Computed values

Q: What does DFT-PBEsol give for Al2SbAs (I-42d) (temperature: 300)?
A: The phonon contribution to the thermal conductivity along c at 300 K (Peierls–Boltzmann equation, GGA-PBEsol) is 28.16 W/(m K).

Task: estimate the DFT-PBEsol result for S4SiZn2 (No. 82) (temperature: 300).
Answer: phonon contribution to the thermal conductivity along c at 300 K (Peierls–Boltzmann equation, GGA-PBEsol) 9.65 W/(m K)